First-principles data

Within DFT-r2SCAN, BaMg4AgZn2 [R-3m] is found to have an unscreened Drude plasma energy of 4.81 eV, a minimum unscreened ħω_p over polarizations of 2.41 eV, a lowest plasmon energy of 9.48 eV, a plasmonic quality factor −ε1/ε2 at 633 nm of 0.50, a solar absorptance of an opaque sample of 28 % and a daylight transmittance of a 10 nm film of 21 %. Within DFT-r2SCAN, cobalt monosilicide [P2_1/c] is found to have an elastic constant C11 of 454 GPa, an elastic constant C12 of 153 GPa, an elastic constant C13 of 150 GPa, an elastic constant C22 of 453 GPa, an elastic constant C23 of 163 GPa and an elastic constant C33 of 325 GPa. Sr2Ru2BP2 [C2/m] was studied in DFT-r2SCAN, where its elastic constant C11 equals 186 GPa, its elastic constant C12 equals 54.2 GPa, its elastic constant C13 equals 44.6 GPa, its elastic constant C22 equals 180 GPa, its elastic constant C23 equals 54.0 GPa and its elastic constant C33 equals 118 GPa. W4Fe3 [P6/mmm] was studied in DFT-r2SCAN, where its elastic constant C11 equals 400 GPa, its elastic constant C12 equals 259 GPa, its elastic constant C13 equals 122 GPa, its elastic constant C33 equals 500 GPa and its elastic constant C44 equals 94.1 GPa. MgPd5Cu4 [P4/mmm] was studied in DFT-r2SCAN, where its ε2 at 3 eV excluding the intraband (Drude) term equals 9.5 and its ε2 at 5 eV excluding the intraband (Drude) term equals 5.7. Within r2SCAN+U, Ba2MnNbO6 [I4/mmm] is found to have an effective mass of electrons of 0.52 mₑ. Within DFT-r2SCAN, Mn2TaSi [Fm-3m] is found to have an ε2 at 0.5 eV excluding the intraband (Drude) term of 26, an ε2 at 0.75 eV excluding the intraband (Drude) term of 5.7, an ε2 at 1 eV excluding the intraband (Drude) term of 1.4, an ε2 at 1.25 eV excluding the intraband (Drude) term of 3.1, an ε2 at 1.5 eV excluding the intraband (Drude) term of 7.1 and an ε2 at 2 eV excluding the intraband (Drude) term of 18. NaBaPS4 [P21/m] was studied in r2SCAN+rVV10 shifted to the HSE06 gap, where its optical absorption edge at 1 μm⁻¹ (direct transitions only) equals 4.01 eV, its calculated absorption onset relative to the band gap equals 0.62 eV, its optical absorption edge at 10 μm⁻¹ (direct transitions only) equals 4.66 eV, its direct optical absorption coefficient α at λ = 589 nm equals 0.00 per μm and its ideal PCE at 0.5 μm absorber thickness (direct transitions only) equals 0.2 %.